First-principles data

formula	space group	system	functional	remark	result
C	Fd3̄m	Bi_C center, 1×10²⁰ cm⁻³ of defects in the +1 charge state, neglecting phonon-carrier scattering	HSE06 (partly with r²SCAN force constants) + T-matrix and Boltzmann transport	the same calculation in r2SCAN missed its lab check on dopants that give free carriers; from a small supercell, whose images affect the defect strongly	κ_lat at 300 K with the defects modeled as pure mass disorder 515 W/(m K); LTC at 300 K with the defect modelled solely by changes in interatomic force constants 980 W/(m K)
wurtzite AlN	-	C_N center, 1 × 10²⁰ cm⁻³ neutral defects, each with 1 unpaired spin	PBEsol (partly with r²SCAN force constants) + T-matrix and Boltzmann transport	the same calculation in r2SCAN missed its lab check; leaves out scattering by the defect's spin or reorientation; from a small supercell, whose images affect the defect strongly; rough, as a distortion around the defect is nearly unstable; the force constants are rough; sensitive to a small gap between the defect's levels	lattice thermal conductivity perpendicular to the c axis at 300 K 97.1 W/(m K); κph(300 K) along c 101 W/(m K)
β-Ga2O3	C2/m	P on O's site, threefold (two tetrahedral Ga neighbors) O site, charge +1, P relaxed off the site, no free-carrier scattering, 1e20 defects/cm³, averaged over directions	PBEsol (partly with r²SCAN force constants) + T-matrix and Boltzmann transport	the same calculation in r2SCAN missed its lab check on dopants that give free carriers	κ_lat at 300 K with the defects modeled as pure mass disorder 16.8 W/(m K)
3C-SiC	-	Cd_Si center, defects of charge -2, ignoring scattering from mobile carriers	PBEsol (partly with r²SCAN force constants) + T-matrix and Boltzmann transport	the same calculation in r2SCAN missed its lab check on dopants that give free carriers; the defect's scattering is probably a little low; may not be converged in the phonon mesh; from a small supercell, whose images affect the defect strongly	lattice heat conductivity for 1 × 10¹⁷ defects per cubic centimetre at 300 K 477 W/(m K); lattice component of the thermal conductivity at 300 K with 1 × 10¹⁸ defects per cm³ 448 W/(m K); kL (300 K, defect conc. 1e19 cm⁻³) 358 W/(m K); κL at 300 K with 1 × 10²⁰ defects/cm³ 188 W/(m K)